{"formula": "α-Bi(11-20) surface", "case": "slab thickness = 9.2 Å", "xc": "DFT-LDA", "vacuum work function [eV]": 4.30, "lab value": "Bi (R-3m): work function = 4.4 eV (average over several experimental determinations)"}
{"formula": "FeB-type HfSi(001) surface", "case": "slab thickness = 7.8 Å", "xc": "PW91", "vacuum work function [eV]": 4.06}
{"formula": "ZnCdMgO3(100) surface", "sg": "P21/m", "case": "slab thickness = 11.0 Å", "xc": "r2SCAN meta-GGA", "vacuum work function [eV]": 4.96}
{"formula": "YKF2I2", "sg": "R3m", "case": "isolated sheet, 2-layer stack", "xc": "r2SCAN meta-GGA", "remark": "doubtful", "vacuum work function [eV]": 6.70}
{"formula": "AlB2", "case": "(11-20)-oriented slab, ca. 8 Å thick, outermost aluminum exchanged for tungsten", "xc": "DFT-LDA", "vacuum work function [eV]": 5.53}
{"formula": "MoC", "sg": "F-43m", "case": "(110) surface, 8.2 Å film", "xc": "DFT (PBEsol)", "vacuum work function [eV]": 4.97, "lab value": "MoC (phase not stated): work function = 3.8 eV"}
{"formula": "WNbS2Se2", "sg": "Pm", "case": "isolated sheet, layer number N = 1", "xc": "DFT (PBEsol)", "vacuum work function [eV]": 5.57}
{"formula": "SrGe2(11-20) surface", "sg": "P-3m1", "case": "slab thickness = 6.3 Å", "xc": "DFT (PBE)", "vacuum work function [eV]": 3.57}
{"formula": "O3-CrKS2(11-20) surface", "case": "slab thickness = 3.6 Å", "xc": "r2SCAN meta-GGA", "vacuum work function [eV]": 3.44}
{"formula": "beta-Pt2Si(10-10) surface", "case": "slab thickness = 22.5 Å", "xc": "r2SCAN+rVV10", "vacuum work function [eV]": 5.25, "lab value": "Pt2Si (I4/mmm): work function = 5.6 eV"}
{"formula": "Au2AgSn", "sg": "Cmcm", "case": "(110) surface, 10.2 Å film", "xc": "optB86b-vdW", "remark": "doubtful", "vacuum work function [eV]": 4.76}
{"formula": "Ru", "sg": "Fm-3m", "case": "(001) surface, 7.5 Å film", "xc": "r2SCAN meta-GGA", "vacuum work function [eV]": 4.94, "lab value": "Ru (P63/mmc): work function = 5.52 eV ((001) face, macroscopic work function)"}